Computed values

Task: estimate the HSE06 hybrid DFT result for O-vacancy defect near the interface of an amorphous Al2O3 film on amorphous InGa3Zn2O8 (a-Al2O3 side, 0.7 Å from interface 1, site with 3 Al nearest neighbors) (remark: one site in one model; one charge is only metastable; a lower structure may be missing; this method missed its lab check).
Answer: Et − Ev (+2/+1), a-InGa3Zn2O8 4.56 eV, (+2/+1) charge transition level below the CBM of amorphous InGa3Zn2O8 -1.70 eV, Et − Ev (+2/+1), a-Al2O3 4.29 eV, (+2/+1) charge transition level below the CBM of amorphous Al2O3 1.15 eV, Et − Ev (+2/0), a-InGa3Zn2O8 3.95 eV and (+2/0) charge transition level below the CBM of amorphous InGa3Zn2O8 -1.09 eV